| compound | space group | system | functional | remark | result |
|---|---|---|---|---|---|
| B1 CdSe | - | uniaxially strained by +2.4% along [111] | PBEsol | - | mean Fermi velocity 4.340 10⁵ m/s; energy relative to the unstrained cell 2.469 meV/atom; uniaxial stress, positive in tension 1.532 GPa |
| Se | Pmma | - | LDA | doubtful | mean Fermi velocity 11.82 10⁵ m/s |
| InAlNSb | P3m1 | +1.5% shear, axes [11-20] and [1-100] | r²SCAN | doubtful | mean Fermi velocity 4.352 10⁵ m/s |
| VSe2 | P-3m1 | on the lattice of SnSe2 | PBE | doubtful | mean Fermi velocity 1.664 10⁵ m/s |
| RhAl3 | Pm-3m | - | r²SCAN | doubtful | mean Fermi velocity 6.062 10⁵ m/s |
| MnNiP2 | P-3m1 | - | PBEsol | doubtful | mean Fermi velocity 4.050 10⁵ m/s |
| 4H-Au | P6_3/mmc | uniaxially strained by +0.75% along [0001] | PW91 | - | mean Fermi velocity 13.08 10⁵ m/s |
| Sb | Im-3m | - | PBE+D3(BJ) | doubtful | mean Fermi velocity 14.60 10⁵ m/s; energy relative to the Pm-3m structure 117.3 meV/atom |
| L1₀-ordered AuAg | - | - | WC | doubtful | mean Fermi velocity 11.98 10⁵ m/s |
| CoAg2Cu | Pmm2 | +3% (001) biaxial strain | MS2 | doubtful | mean Fermi velocity 6.186 10⁵ m/s |
| AlB2-type CaSi2 | - | - | r²SCAN | doubtful | mean Fermi velocity 6.925 10⁵ m/s |
| NbN | Fm-3m | on the lattice of ZrN | AM05 | doubtful | mean Fermi velocity 7.294 10⁵ m/s |
| VN | P-6m2 | at the lattice parameters of TaN | PW91 | - | mean Fermi velocity 2.013 10⁵ m/s |
| PtCu3 | Pm-3m | at the lattice parameters of PtNi3 | PBE | doubtful | mean Fermi velocity 6.102 10⁵ m/s |
| Sn | Pm-3m | - | r²SCAN | - | mean Fermi velocity 13.51 10⁵ m/s |
| WC-type WN | - | +1% (0001) biaxial strain | r²SCAN | - | mean Fermi velocity 7.185 10⁵ m/s |